Calculated properties

compound  space group  method  result
Gd2W2O9  P21/c  DFT-r2SCAN  rms displacement at 298 K (O, a) 0.081 Å; rms displacement at 298 K (O, b) 0.081 Å; rms displacement at 298 K (O, c) 0.085 Å
Cu$_{3}$TaTe$_{3}$Se  R3m, #160  r²SCAN+rVV10  rms displacement at 298 K (Cu, c) 0.120 Å; rms displacement at 298 K (Cu, perpendicular to c) 0.115 Å; rms displacement at 298 K (Ta, c) 0.086 Å; rms displacement at 298 K (Ta, perpendicular to c) 0.082 Å; rms displacement at 298 K (Te, c) 0.107 Å; rms displacement at 298 K (Te, perpendicular to c) 0.098 Å
Ag$_{2}$CdSnTe$_{3}$S  Cm, #8  r²SCAN+rVV10  rms displacement at 298 K (S, a) 0.130 Å; rms displacement at 298 K (S, b) 0.151 Å; rms displacement at 298 K (S, c) 0.132 Å
barium manganese tantalate  P$\bar{3}$m1, #164  r²SCAN+U  rms displacement at 298 K (O, c) 0.090 Å; rms displacement at 298 K (O, perpendicular to c) 0.090 Å
MgZn$_{2}$WO$_{6}$  R3, #146  DFT-r2SCAN  rms displacement at 298 K (O, c) 0.086 Å; rms displacement at 298 K (O, perpendicular to c) 0.077 Å
SrAuO$_{2}$  C2/m, #12  DFT-r2SCAN  rms displacement at 298 K (Sr, a) 0.085 Å; rms displacement at 298 K (Sr, b) 0.113 Å; rms displacement at 298 K (Sr, c) 0.088 Å; rms displacement at 298 K (Au, a) 0.077 Å; rms displacement at 298 K (Au, b) 0.081 Å; rms displacement at 298 K (Au, c) 0.101 Å
Sr3Ga2N4  Pnna  DFT-r2SCAN  rms displacement at 298 K (Sr, a) 0.087 Å; rms displacement at 298 K (Sr, b) 0.099 Å; rms displacement at 298 K (Sr, c) 0.093 Å; rms displacement at 298 K (Ga, a) 0.073 Å; rms displacement at 298 K (Ga, b) 0.067 Å; rms displacement at 298 K (Ga, c) 0.079 Å
HfZrSeS5  Pm  r²SCAN+rVV10  rms displacement at 298 K (Se, a) 0.101 Å; rms displacement at 298 K (Se, b) 0.098 Å; rms displacement at 298 K (Se, c) 0.102 Å; rms displacement at 298 K (S, a) 0.091 Å; rms displacement at 298 K (S, b) 0.095 Å; rms displacement at 298 K (S, c) 0.099 Å
Sr2BiNiO6  I4/m  r²SCAN+U  rms displacement at 298 K (Sr, c) 0.089 Å; rms displacement at 298 K (Sr, perpendicular to c) 0.085 Å; rms displacement at 298 K (Bi, c) 0.055 Å; rms displacement at 298 K (Bi, perpendicular to c) 0.059 Å; rms displacement at 298 K (Ni, c) 0.073 Å; rms displacement at 298 K (Ni, perpendicular to c) 0.055 Å
wurtz-stannite Cu$_{2}$MnSiSe$_{4}$  -  DFT-r2SCAN  rms displacement at 298 K (Si, a) 0.095 Å; rms displacement at 298 K (Si, b) 0.095 Å; rms displacement at 298 K (Si, c) 0.093 Å; rms displacement at 298 K (Se, a) 0.104 Å; rms displacement at 298 K (Se, b) 0.104 Å; rms displacement at 298 K (Se, c) 0.100 Å
ordered CaSe$_{0.2}$S$_{0.8}$  C2/m, #12  DFT-r2SCAN  rms displacement at 298 K (Ca, a) 0.090 Å; rms displacement at 298 K (Ca, b) 0.089 Å; rms displacement at 298 K (Ca, c) 0.090 Å; rms displacement at 298 K (Se, a) 0.084 Å; rms displacement at 298 K (Se, b) 0.085 Å; rms displacement at 298 K (Se, c) 0.084 Å
Cs3LaI6  P42/m  r²SCAN+rVV10  rms displacement at 298 K (Cs, c) 0.239 Å; rms displacement at 298 K (Cs, perpendicular to c) 0.187 Å; rms displacement at 298 K (La, c) 0.152 Å; rms displacement at 298 K (La, perpendicular to c) 0.150 Å; rms displacement at 298 K (I, c) 0.243 Å; rms displacement at 298 K (I, perpendicular to c) 0.190 Å
trirutile Ta$_{2}$VO$_{6}$  -  r²SCAN+U  rms displacement at 298 K (Ta, c) 0.061 Å; rms displacement at 298 K (Ta, perpendicular to c) 0.069 Å; rms displacement at 298 K (V, c) 0.060 Å; rms displacement at 298 K (V, perpendicular to c) 0.062 Å; rms displacement at 298 K (O, c) 0.069 Å; rms displacement at 298 K (O, perpendicular to c) 0.076 Å
RbPrSe$_{2}$  R$\bar{3}$m, #166  r²SCAN+rVV10  rms displacement at 298 K (Rb, c) 0.117 Å; rms displacement at 298 K (Rb, perpendicular to c) 0.137 Å; rms displacement at 298 K (Pr, c) 0.107 Å; rms displacement at 298 K (Pr, perpendicular to c) 0.091 Å; rms displacement at 298 K (Se, c) 0.102 Å; rms displacement at 298 K (Se, perpendicular to c) 0.101 Å
SrHo2S4  Pnma  DFT-r2SCAN  rms displacement at 298 K (Sr, a) 0.109 Å; rms displacement at 298 K (Sr, b) 0.089 Å; rms displacement at 298 K (Sr, c) 0.100 Å; rms displacement at 298 K (Ho, a) 0.090 Å; rms displacement at 298 K (Ho, b) 0.078 Å; rms displacement at 298 K (Ho, c) 0.084 Å
Mg14CdZnO16  Pmmm  DFT-r2SCAN  rms displacement at 298 K (Mg, a) 0.067 Å; rms displacement at 298 K (Mg, b) 0.066 Å; rms displacement at 298 K (Mg, c) 0.065 Å; rms displacement at 298 K (Cd, a) 0.054 Å; rms displacement at 298 K (Cd, b) 0.061 Å; rms displacement at 298 K (Cd, c) 0.062 Å
Sr2Bi2O2Se3  C2/m  DFT-r2SCAN  rms displacement at 298 K (O, a) 0.117 Å; rms displacement at 298 K (O, b) 0.101 Å; rms displacement at 298 K (O, c) 0.116 Å; rms displacement at 298 K (Se, a) 0.122 Å; rms displacement at 298 K (Se, b) 0.106 Å; rms displacement at 298 K (Se, c) 0.156 Å
hexagonal cadmium selenide  -  r²SCAN+rVV10  rms displacement at 298 K (Cd, c) 0.151 Å; rms displacement at 298 K (Cd, perpendicular to c) 0.149 Å; rms displacement at 298 K (Se, c) 0.131 Å; rms displacement at 298 K (Se, perpendicular to c) 0.132 Å
Cs2S2O3·H2O  C2/m  DFT-r2SCAN  rms displacement at 298 K (Cs, a) 0.158 Å; rms displacement at 298 K (Cs, b) 0.153 Å; rms displacement at 298 K (Cs, c) 0.168 Å; rms displacement at 298 K (H, a) 0.212 Å; rms displacement at 298 K (H, b) 0.216 Å; rms displacement at 298 K (H, c) 0.255 Å
Mn3Ir  P63/mmc  DFT-r2SCAN  rms displacement at 298 K (Mn, c) 0.077 Å; rms displacement at 298 K (Mn, perpendicular to c) 0.077 Å; rms displacement at 298 K (Ir, c) 0.069 Å; rms displacement at 298 K (Ir, perpendicular to c) 0.071 Å
Sm$_{3}$(BO$_{3}$)S$_{3}$  P$\bar{1}$, #2  DFT-r2SCAN  rms displacement at 298 K (O, a) 0.089 Å; rms displacement at 298 K (O, b) 0.101 Å; rms displacement at 298 K (O, c) 0.091 Å; rms displacement at 298 K (S, a) 0.084 Å; rms displacement at 298 K (S, b) 0.081 Å; rms displacement at 298 K (S, c) 0.081 Å
perovskite YGaO$_{3}$  Pnma, #62  DFT-r2SCAN  rms displacement at 298 K (O, a) 0.071 Å; rms displacement at 298 K (O, b) 0.073 Å; rms displacement at 298 K (O, c) 0.072 Å
NaEr(PO$_{4}$)F  C2/m, #12  DFT-r2SCAN  rms displacement at 298 K (F, a) 0.077 Å; rms displacement at 298 K (F, b) 0.129 Å; rms displacement at 298 K (F, c) 0.086 Å
CuMnZrS$_{4}$  Imma, #74  DFT-r2SCAN  rms displacement at 298 K (Cu, a) 0.111 Å; rms displacement at 298 K (Cu, b) 0.110 Å; rms displacement at 298 K (Cu, c) 0.116 Å; rms displacement at 298 K (Mn, a) 0.100 Å; rms displacement at 298 K (Mn, b) 0.092 Å; rms displacement at 298 K (Mn, c) 0.094 Å
BaAlGeF  P4/nmm, #129  DFT-r2SCAN  rms displacement at 298 K (F, c) 0.117 Å; rms displacement at 298 K (F, perpendicular to c) 0.107 Å
Mg$_{3}$FeO$_{4}$  P2$_{1}$/m, #11  r²SCAN+U  rms displacement at 298 K (Mg, a) 0.064 Å; rms displacement at 298 K (Mg, b) 0.066 Å; rms displacement at 298 K (Mg, c) 0.066 Å; rms displacement at 298 K (Fe, a) 0.066 Å; rms displacement at 298 K (Fe, b) 0.073 Å; rms displacement at 298 K (Fe, c) 0.065 Å
Ba3Ti2MoO9  C2/m  r²SCAN+U  rms displacement at 298 K (Ba, a) 0.070 Å; rms displacement at 298 K (Ba, b) 0.071 Å; rms displacement at 298 K (Ba, c) 0.071 Å; rms displacement at 298 K (Ti, a) 0.068 Å; rms displacement at 298 K (Ti, b) 0.073 Å; rms displacement at 298 K (Ti, c) 0.068 Å
quartz-type boron arsenate  P3$_{1}$21, #152  DFT-r2SCAN  rms displacement at 298 K (B, c) 0.074 Å; rms displacement at 298 K (B, perpendicular to c) 0.073 Å; rms displacement at 298 K (As, c) 0.063 Å; rms displacement at 298 K (As, perpendicular to c) 0.063 Å; rms displacement at 298 K (O, c) 0.086 Å; rms displacement at 298 K (O, perpendicular to c) 0.089 Å
Cr2Se3  P-31c  DFT-r2SCAN  rms displacement at 298 K (Cr, c) 0.081 Å; rms displacement at 298 K (Cr, perpendicular to c) 0.078 Å; rms displacement at 298 K (Se, c) 0.088 Å; rms displacement at 298 K (Se, perpendicular to c) 0.080 Å
BiMgVO$_{5}$  P2$_{1}$/c, #14  DFT-r2SCAN  rms displacement at 298 K (V, a) 0.077 Å; rms displacement at 298 K (V, b) 0.066 Å; rms displacement at 298 K (V, c) 0.070 Å; rms displacement at 298 K (O, a) 0.099 Å; rms displacement at 298 K (O, b) 0.096 Å; rms displacement at 298 K (O, c) 0.100 Å
Ca$_{3}$GaN$_{3}$  Cmcm, #63  DFT-r2SCAN  rms displacement at 298 K (N, a) 0.085 Å; rms displacement at 298 K (N, b) 0.087 Å; rms displacement at 298 K (N, c) 0.090 Å
Ba$_{3}$Al$_{2}$Si$_{2}$  Immm, #71  DFT-r2SCAN  rms displacement at 298 K (Ba, a) 0.111 Å; rms displacement at 298 K (Ba, b) 0.108 Å; rms displacement at 298 K (Ba, c) 0.112 Å; rms displacement at 298 K (Al, a) 0.094 Å; rms displacement at 298 K (Al, b) 0.119 Å; rms displacement at 298 K (Al, c) 0.097 Å